DFT results

| Compound | Space group | Method | Result | lab value |
|---|---|---|---|---|
| GeNi6Si | P4/mmm | DFT (r2SCAN) | density ρ 8.78 g cm⁻³; energy above the convex hull of competing phases 0 meV atom⁻¹; cohesive energy (E_coh) 4.90 eV atom⁻¹; electronic density of states at the Fermi level N(EF) 0.49 per eV per atom | - |
| CuNd2O6Ru | P21/c | DFT (r2SCAN) | density ρ 7.45 g cm⁻³; energy above the convex hull of competing phases 19 meV atom⁻¹ | - |
| ThC | P63/mmc | DFT (r2SCAN) | density ρ 10.55 g cm⁻³; energy above the convex hull of competing phases 34 meV atom⁻¹; cohesive energy (E_coh) 7.15 eV atom⁻¹; electronic density of states at the Fermi level N(EF) 0.51 per eV per atom | ThC (Fm-3m): cohesive energy = 1435 kJ/mol (heats of formation); ThC (NaCl type, Fm-3m): density = 10.67 g/cm³ (X-ray density) |
| FeGeScSe5 | P-1 | r2SCAN+rVV10 | density ρ 4.51 g cm⁻³; energy above the convex hull of competing phases 56 meV atom⁻¹; cohesive energy (E_coh) 4.13 eV atom⁻¹ | - |
| O5Sr3Ta | Immm | DFT (r2SCAN) | density ρ 6.17 g cm⁻³; energy above the convex hull of competing phases 127 meV atom⁻¹; cohesive energy (E_coh) 6.05 eV atom⁻¹; electronic density of states at the Fermi level N(EF) 0.21 per eV per atom | - |
| FLiMnMoO4 | Cc | DFT (r2SCAN) | density ρ 3.77 g cm⁻³; energy above the convex hull of competing phases 65 meV atom⁻¹; cohesive energy (E_coh) 5.18 eV atom⁻¹ | - |
| SiSe | F222 | r2SCAN+rVV10 | density ρ 3.57 g cm⁻³; energy above the convex hull of competing phases 32 meV atom⁻¹; cohesive energy (E_coh) 4.11 eV atom⁻¹ | - |
| ScGa3N4 | Pmn21 | DFT (r2SCAN) | density ρ 5.63 g cm⁻³; energy above the convex hull of competing phases 33 meV atom⁻¹; cohesive energy (E_coh) 4.96 eV atom⁻¹ | - |